First-principles data

[rev-vdW-DF2] ordered Al0.625In0.125Ga0.25Te0.25Se0.75 (space group No. 6): density = 4.310 g/cm3, average nearest-neighbor distance = 2.527 Å, unit cell dimension a = 6.710 Å, unit-cell edge length b = 3.881 Å, cell length c = 16.69 Å, conventional-cell β = 97.64 °
[HSE06] ordered Ba0.75Sr0.25O (space group No. 38): density = 4.504 g/cm3, average nearest-neighbor distance = 2.488 Å, unit cell dimension a = 4.244 Å, unit-cell edge length b = 9.987 Å, cell length c = 9.806 Å, avg. distance from Ba to its 4 NNs = 2.558 Å
[PBEsol] Zn12RuFe3 (space group No. 38) (remark: not the ground state): density = 8.560 g/cm3, average nearest-neighbor distance = 2.572 Å, unit cell dimension a = 5.186 Å, unit-cell edge length b = 5.184 Å, cell length c = 15.20 Å, avg. distance from Ru to its 12 NNs = 2.643 Å
[PBEsol] ordered In2Se0.25S0.75 (space group No. 8): density = 6.202 g/cm3, average nearest-neighbor distance = 2.760 Å, unit cell dimension a = 7.883 Å, unit-cell edge length b = 11.80 Å, cell length c = 6.597 Å, conventional-cell β = 107.4 °
[HSE06] ordered Ba0.75Ca0.25Te0.5Se0.5 (space group No. 65): density = 4.764 g/cm3, average nearest-neighbor distance = 3.274 Å, unit cell dimension a = 9.533 Å, unit-cell edge length b = 13.25 Å, cell length c = 4.776 Å, avg. distance from Se to its 6 NNs = 3.354 Å
[HSE06] Mg3CdHgSeTe4 (space group Cm): density = 4.916 g/cm3, average nearest-neighbor distance = 2.724 Å, unit cell dimension a = 23.61 Å, unit-cell edge length b = 4.550 Å, cell length c = 6.371 Å, conventional-cell β = 105.7 °
[PBEsol] Mg3Y3Hg3Tl2In (space group Imm2): density = 8.758 g/cm3, average nearest-neighbor distance = 3.089 Å, unit cell dimension a = 5.084 Å, unit-cell edge length b = 15.19 Å, cell length c = 7.196 Å, avg. distance from Tl to its 8 NNs = 3.109 Å
[PBEsol] CsPbInBrCl5 (space group P1): density = 3.598 g/cm3, average nearest-neighbor distance = 2.680 Å, unit cell dimension a = 7.048 Å, unit-cell edge length b = 7.182 Å, cell length c = 7.414 Å, mean nearest-neighbour distance of Cl = 2.530 Å
[r2SCAN] ordered Ti2TaMo0.5W0.5Al8 (space group No. 6): density = 5.621 g/cm3, unit cell dimension a = 6.371 Å, unit-cell edge length b = 7.880 Å, cell length c = 7.824 Å, conventional-cell β = 108.0 °, avg. distance from Mo to its 12 NNs = 2.816 Å
[r2SCAN] ordered BaY2Se2.5S0.5 (space group No. 12): density = 5.480 g/cm3, average nearest-neighbor distance = 2.904 Å, unit cell dimension a = 22.38 Å, unit-cell edge length b = 4.160 Å, cell length c = 7.266 Å, conventional-cell β = 108.7 °
[r2SCAN] SrPb3TiVO8 (space group Amm2): density = 7.989 g/cm3, average nearest-neighbor distance = 2.115 Å, unit cell dimension a = 5.523 Å, unit-cell edge length b = 5.544 Å, cell length c = 12.71 Å, avg. distance from V to its 6 NNs = 1.935 Å
[r²SCAN+D3(BJ)] VW2Se6 (space group No. 8): density = 8.155 g/cm3, average nearest-neighbor distance = 2.500 Å, unit cell dimension a = 12.88 Å, unit-cell edge length b = 3.308 Å, cell length c = 9.965 Å, conventional-cell β = 121.1 °